- amorphous Si2N2O with NH2, OH and NH at 1.7, 3.4 and 3.4 per nm² respectively, recoil ejection of O from the surface, single trajectory, O bonded to 2 Si atoms of the slab and 2.79 Å lower than the highest atom, given 17.06 eV of kinetic energy along the outward normal, 1.18 nm² supercell, T = 0 K: r2SCAN molecular dynamics (remark: a learned potential made the glass) O height change z(43.6 fs) − z(0) 3.58 angstrom, O height change z(52.6 fs) − z(0) 4.04 angstrom